HSE12 gives the (110) face of Nb₄VIr₅ in P4/mmm (6.0-Å-thick slab) a density of states within about 0.2 eV of the Fermi energy of 0.574 states/eV per atom.
HSE06 gives the (010) face of Pd₃Ag₄ in Immm (5.9-Å-thick slab) a calculated band gap of 0.00 eV.
r2SCAN+SOC gives the (110) surface of HfPd2In in P4/mmm (7.1 Å film) (remark: doubtful: it includes the strain energy of another functional's geometry) a surface energy of 1.20 J/m2.
HISS predicts that rhodium replacing titanium (Rh_Ti) in rutile TiO₂ (on 1 of 16 sublattice sites) has a calculated energy gap between occupied and unoccupied states of 2.512 eV, a net spin magnetic moment per cell of 1 μB and a maximum site-projected spin moment of 0.675 μB.
PBEsol gives boron replacing carbon (B_C) in Sc₂C₃N₆ in R3̄c (on 1 of 12 sublattice sites) a net spin magnetic moment per cell of 1 μB and a maximum site-projected spin moment of 0.168 μB.
HSE06 gives N substituting for O in a sheet of Pb2CdO2I2 (1 in 10) an ionization energy of 6.13 eV.
r2SCAN predicts that a neutral H interstitial in KScSe2 in R-3m (28-atom cell, from the pure elements) has an energy of formation of 1.91 eV.
r2SCAN gives a neutral calcium-site vacancy (V_Ca) in Ca₆Ag₁₆N in Im3̄m (46-atom cell, μi = μi(pure element)) an energy of formation of 2.01 eV.
r2SCAN predicts that the (100) face of HoTiGe in P4/nmm (4.0-Å-thick slab) has a net spin moment of 1.68 μB/atom.
r2SCAN+rVV10 gives Hf6HgBiPb in P-6 an E_form of -0.14 eV atom⁻¹.
PBEsol predicts that the (100) face of Ag₂SnS₂Te in Cmc2₁ (6.1-Å-thick slab) has an electron affinity (EA) of 4.33 eV.
LDA predicts that selenium replacing chlorine (Se_Cl) in Y₂H₂ClI₃ in P3m1 (on 1 of 4 sublattice sites) (remark: doubtful: the moment doesn't fit the electron count, so bands are partly filled on this k-mesh) has a net spin magnetic moment per cell of 0.552 μB and a maximum site-projected spin moment of 0.104 μB.